r²SCAN+U+rVV10 predicts that Fe2I5Br (space group P1) has a hole mass (at 4° from [111]) of 0.83 m_e, a hole mass (at 14° from a) of 5.8 m_e and a hole mass (at 19° from [01−1]) of 12 m_e.
r2SCAN meta-GGA predicts that Cs2SrCaF6 (space group P4/mmm) has a hole mass (in the ab plane) of 1.1 m_e.
r²SCAN+rVV10 predicts that DyHCl2 (space group P63/mmc) has a hole mass (in the ab plane) of 2.0 m_e and a hole mass (along c) of 1.2 m_e.
r²SCAN+U gives Na5Ni2(CO3)2(PO4)2 (space group Pm) a hole mass (at 3° from [101]) of 16 m_e and a hole mass (at 28° from [10−1]) of 37 m_e.